First-principles data

The (110) surface of ZnSiSb2 (I-42d) (8.5 Å film) was studied in PET-OMAD-S (machine-learned potential), where its surface energy equals 0.60 J/m2.
Within PET-OMat-S (machine-learned potential), BaBi2Zn2(10-11) surface (P-3m1, #164) (t_film = 7.2 Å) is found to have a surface energy of 0.16 J/m2.
CuIr2Sc3(100) surface (Cmmm, #65) (t_film = 4.6 Å) was studied in HSE06 (remark: doubtful: it includes the strain energy of another functional's geometry), where its surface energy equals 1.53 J/m2.
Within PBEsol, the (001) surface of RbTlAu2I4 (I222) (8.7 Å film) is found to have a surface energy of 0.09 J/m2.
full-Heusler MgPd2Sb(110) surface (t_film = 6.8 Å) was studied in WC (remark: doubtful: it includes the strain energy of another functional's geometry), where its surface energy equals 0.91 J/m2.
Within r2SCAN+D3(BJ)-ATM+SOC, MgSe3TeZn3(11-20) surface (R3m, #160) (t_film = 6.2 Å) (remark: doubtful: it includes the strain energy of another functional's geometry) is found to have a surface energy of 0.51 J/m2.
CuSc3Si2Zn3(10-10) surface (P-62m, #189) (t_film = 5.5 Å) was studied in HSE06 (remark: doubtful: it includes the strain energy of another functional's geometry), where its surface energy equals 1.76 J/m2.
Nb2Pt(101) surface (I4/mcm, #140) (t_film = 12.0 Å) was studied in r2SCAN+D3(BJ)-ATM+SOC (remark: doubtful: it includes the strain energy of another functional's geometry), where its surface energy equals 2.77 J/m2.
CrNi5(10-10) surface (P-62m, #189) (t_film = 11.0 Å) was studied in HSE06 (remark: doubtful: it includes the strain energy of another functional's geometry), where its surface energy equals 1.49 J/m2.
MgPd8(100) surface (I4/mmm, #139) (t_film = 8.2 Å) was studied in PET-OMat-S (machine-learned potential), where its surface energy equals 1.57 J/m2.
NiSe4V2(010) surface (C2/m, #12) (t_film = 5.0 Å) was studied in HSE06 (remark: doubtful: it includes the strain energy of another functional's geometry), where its surface energy equals 0.42 J/m2.
NiSi2Zr(001) surface (Cmcm, #63) (t_film = 5.7 Å) was studied in HISS (remark: doubtful: it includes the strain energy of another functional's geometry), where its surface energy equals 1.83 J/m2.
Within r2SCAN+SOC, Ge2Si2Y3(001) surface (C2/m, #12) (t_film = 20.0 Å) (remark: doubtful: it includes the strain energy of another functional's geometry) is found to have a surface energy of 1.02 J/m2.
TaW3(100) surface (Immm, #71) (t_film = 9.5 Å) was studied in r2SCAN+rVV10+SOC, where its surface energy equals 4.53 J/m2.
Within r2SCAN+D3(BJ)-ATM+SOC, KSbSr(10-10) surface (P6_3/mmc, #194) (t_film = 15.0 Å) (remark: doubtful: it includes the strain energy of another functional's geometry) is found to have a surface energy of 1.01 J/m2.
Hg2S3TeZn2(11-20) surface (P3m1, #156) (t_film = 6.1 Å) was studied in r2SCAN+D4 (remark: doubtful: it includes the strain energy of another functional's geometry), where its surface energy equals 0.28 J/m2.
Mn2S4Ti(010) surface (Cm, #8) (t_film = 6.4 Å) was studied in HSE06 (remark: doubtful: it includes the strain energy of another functional's geometry), where its surface energy equals -0.02 J/m2.
Within r2SCAN, Al2B2Ru3(100) surface (Cmmm, #65) (t_film = 6.0 Å) is found to have a surface energy of 2.71 J/m2.
Within HSE06, the (100) surface of CsGaH4 (Pnma) (14.8 Å film) (remark: doubtful: the cells may differ in a second way, such as a distortion that only some of them made, so their differences needn't come from the stated change) is found to have a surface energy of 0.12 J/m2.
Ag2Te3(010) surface (Immm, #71) (t_film = 13.0 Å) was studied in r2SCAN, where its surface energy equals 0.45 J/m2.
Within HSEsol, AlHf6Mo(100) surface (I4/mmm, #139) (t_film = 4.5 Å) (remark: doubtful: it includes the strain energy of another functional's geometry) is found to have a surface energy of 1.87 J/m2.
Cu2SnSr(11-20) surface (R-3m, #166) (t_film = 8.9 Å) was studied in WC (remark: doubtful: it includes the strain energy of another functional's geometry), where its surface energy equals 0.92 J/m2.
The (11-20) surface of AlB2-type HfB2 (P6/mmm) (10.9 Å film) was studied in r2SCAN+rVV10 (remark: doubtful: it includes the strain energy of another functional's geometry), where its surface energy equals 4.10 J/m2.
Within HSE06, ordered Bi2Se0.5Te2.5(010) surface (C2/m, #12) (t_film = 8.7 Å) (remark: doubtful: it includes the strain energy of another functional's geometry) is found to have a surface energy of 0.22 J/m2.